Computed values

Calculations on the dissociation of AlH3(PH3)⁺ into AlH3 and PH3⁺ in the gas phase with ωB97M-V//ωB97X-D3(BJ) (remark: not checked against measurements) yield a D(0 K) of 1.28 eV.
With ωB97M-V//ωB97X-D3(BJ), we obtain for the dissociation of OsS⁻ into Os and S⁻ in the gas phase (remark: not checked against measurements; includes a large, rough spin-orbit shift) a D(0 K) of 3.91 eV.
With ωB97M-V//ωB97X-D3(BJ), we obtain for NH2 elimination from gaseous GeF(NH2)2⁺ yielding GeF(NH2)⁺ (remark: not checked against measurements) a D(0 K) of 3.84 eV.
Calculations on the gas-phase dissociation GeMe3(OtBu)⁺ → GeMe2(OtBu)⁺ + CH3 with ωB97M-V//ωB97X-D3(BJ) (remark: not checked against measurements) yield a D(0 K) of 0.90 eV.
With ωB97M-V//ωB97X-D3(BJ), we obtain for the gas-phase dissociation SiF3(NEt2)⁻ → SiF2(NEt2)⁻ + F (remark: not checked against measurements; the ion is at best metastable; a dipole-bound anion wouldn't show in this basis) a D(0 K) of 4.29 eV.
Calculations on the gas-phase dissociation ZnH(vinyl)⁻ → ZnH⁻ + C2H3 with ωB97M-V//ωB97X-D3(BJ) (remark: not checked against measurements; more diffuse functions might bind the anion more; the ion is at best metastable) yield a D(0 K) of 2.24 eV.
Calculations on the gas-phase dissociation Rh(acac)⁻ → Rh⁻ + acac (acac: acetylacetonato) with ωB97M-V//ωB97X-D3(BJ) (remark: not checked against measurements; a ground state's spin is unsure; spin-contaminated; an atom's spin-orbit lowering may be too small) yield a D(0 K) of 2.99 eV.
With ωB97M-V//ωB97X-D3(BJ), we obtain for the gas-phase dissociation Si(tBu)F2⁻ → Si(tBu)F⁻ + F (remark: not checked against measurements) a D(0 K) of 6.46 eV.
Calculations on the unimolecular decomposition ReBr4⁻ → Br⁻ + ReBr3 in vacuum with ωB97M-V//ωB97X-D3(BJ) (remark: not checked against measurements) yield a D(0 K) of 2.98 eV.
Calculations on the gas-phase fragmentation TeO2Cl2⁺ → TeO2Cl⁺ + Cl with rearrangement of the fragment ion with ωB97M-V//ωB97X-D3(BJ) (remark: not checked against measurements) yield a D(0 K) of 0.57 eV.
Calculations on the gas-phase dissociation CF3CH=CHCF3⁻ → CF3CHCH⁻ + CF3 (parent molecule: (E)-1,1,1,4,4,4-hexafluoro-2-butene) with ωB97M-V//ωB97X-D3(BJ) (remark: not checked against measurements) yield a D(0 K) of 3.56 eV.
Calculations on the gas-phase dissociation ZnMe(OAc)⁻ → Zn(OAc)⁻ (rearranged) + CH3 with ωB97M-V//ωB97X-D3(BJ) (remark: not checked against measurements; the ion is at best metastable) yield a D(0 K) of 1.32 eV.
With ωB97M-V//ωB97X-D3(BJ), we obtain for the gas-phase dissociation Si(O)MeCl⁻ → Si(O)Me⁻ + Cl (remark: not checked against measurements) a D(0 K) of 3.65 eV.
With ωB97M-V//ωB97X-D3(BJ), we obtain for the gas-phase dissociation Ti(NCO)(OMe)3⁺ → Ti(OMe)3⁺ + NCO (remark: not checked against measurements) a D(0 K) of 1.63 eV.
With ωB97M-V//ωB97X-D3(BJ), we obtain for the gas-phase dissociation Ga(O2CH)⁻ (rearranged) → Ga + O2CH⁻ (remark: not checked against measurements) a D(0 K) of 1.37 eV.
With ωB97M-V//ωB97X-D3(BJ), we obtain for the gas-phase dissociation HfCpBr3⁻ → HfBr3 + Cp⁻ (remark: not checked against measurements) a D(0 K) of 3.79 eV.